- In5Cu in No. 123, -4.5% (100) biaxial strain, out-of-plane dimension fixed: DFT (LDA) average DOS within approximately ±0.2 eV of the Fermi level 0.415 states/eV per atom, E_strain 36.53 meV/atom, ⟨σ_∥⟩ (tension positive) -6.904 GPa
- LaFeO3 in R-3c, spins 90° spiral: HSEsol largest atomic spin magnetic moment 3.914 μ_B; vs experiment: LaFeO3 (Pnma): ordered moment = 4.6 μB (for Fe)
- Ge2H4O2SSe in No. 7, at 3 gigapascals: r2SCAN+D3(BJ) atomic volume 12.8 Å³ per atom
- Au3Cu7 in C2/m, +2.4% uniaxial strain along [100], other dimensions held: DFT-PBEsol calculated band gap 0.00 eV